r2SCAN meta-GGA predicts that GePt4Sn3Sr2 [P-4m2, No. 115] has a σ_abs/V for a small spherical nanoparticle in water at λ = 400–700 nm of 31 μm²/μm³ and a σ_abs/V for a small spherical nanoparticle in water at λ = 700–1350 nm of 4.6 μm²/μm³.
r2SCAN meta-GGA gives Zr9Mo4Si [P63/mmc] a σ_abs/V for a small spherical nanoparticle in water at λ = 400–700 nm of 11 μm²/μm³ and a σ_abs/V for a small spherical nanoparticle in water at λ = 700–1350 nm of 3.6 μm²/μm³.